Task: estimate the dielectric-dependent PBE0 result for the GaN/amorphous Hf0.5Sc0.5O1.07N0.46 interface (remark: a learned potential made the glass).
Answer: calculated insulator band gap 4.153 eV

Q: What does r2SCAN+rVV10 give for P6/mmm YSi2(10-10) on Pnnm RuP2(101) (remark: this method failed a lab check: work of separation)?
A: The interfacial work of separation is 2.52 J/m2.

Task: estimate the r2SCAN+rVV10 result for WO3(001) deposited on MgSc2S4(100).
Answer: interfacial work of separation 1.29 J/m2, minimum distance across the interface d_min 2.02 Å and interface dipole barrier -1.28 eV

Task: estimate the r2SCAN+rVV10 with HSE06 band edges result for the Ca(001)/CaF2(110) (fluorite type) interface.
Answer: n-SBH 1.62 eV

Q: What does r2SCAN+rVV10 give for P63/mmc LiO(11-20) on F-43m TmNiSb(110)?
A: The interfacial work of separation is 3.81 J/m2, the minimum distance across the interface d_min is 2.04 Å and the interface dipole barrier is -1.13 eV.

Task: estimate the r2SCAN+rVV10 with HSE06 band edges result for the In(101)/BaF2(111) (fluorite type) interface.
Answer: n-SBH 2.97 eV

Task: estimate the r2SCAN with HSE06 band edges result for 6H-SiC(0001) contacted by NbS (remark: this method failed its lab check).
Answer: n-SBH -0.41 eV and p-SBH 3.32 eV

Q: What does r2SCAN+rVV10 give for P6322 BaAl2O4(0001) on P63mc AlN(10-10)?
A: The interfacial work of separation is 2.81 J/m2, the minimum distance across the interface d_min is 1.79 Å and the interface dipole barrier is -0.61 eV.